Computed values

With r²SCAN+SOC, we obtain for tetragonal La₅Ga₄Al(1 0 1) surface (P4/mmm) (slab thickness = 7.3 Å) a density of states within about 0.2 eV of the Fermi energy of 0.775 states/eV per atom.

With DFT (LDA), we obtain for a (110) film of Ti4RhAg (about 8 Å thick) (remark: doubtful: the cells may be in different spin or electronic states, so their differences needn't come from the stated change) a density of states within about 0.2 eV of the Fermi energy of 1.276 states/eV per atom.

With DFT-r2SCAN, we obtain for monoclinic Au₅Zn₂Al₂(0 0 1) surface (C2/m) (slab thickness = 20.7 Å) a density of states within about 0.2 eV of the Fermi energy of 0.244 states/eV per atom.

Calculations on the (010) surface of PtNi2Cu3 (Cm) (7.8 Å film) with DFT-r2SCAN yield a density of states within about 0.2 eV of the Fermi energy of 0.598 states/eV per atom, a spin polarization around the Fermi energy of -47.42 % and a maximum spin magnetic moment on a single atom of 0.918 μB.

Calculations on orthorhombic Sc₂Ag₂Al(1 1 0) surface (Cmmm) (slab thickness = 8.4 Å) with DFT-r2SCAN yield a density of states within about 0.2 eV of the Fermi energy of 0.861 states/eV per atom.

Calculations on the (110) surface of MgPd2Ga (Fm-3m) (6.5 Å film) with r²SCAN+rVV10 yield a density of states within about 0.2 eV of the Fermi energy of 0.379 states/eV per atom.

With DFT-PBEsol, we obtain for hexagonal TaMo₂C(112̄0) surface (P6₃/mmc) (slab thickness = 4.5 Å) a density of states within about 0.2 eV of the Fermi energy of 1.107 states/eV per atom.

With PBEsol+SOC, we obtain for tetragonal NpIr₂Si₂ (P4/nmm) (remark: not the ground state) a density of states within about 0.2 eV of the Fermi energy of 1.537 states/eV per atom, a maximum spin magnetic moment on a single atom of 2.865 μB and a largest orbital moment magnitude on any atom of 3.197 μB.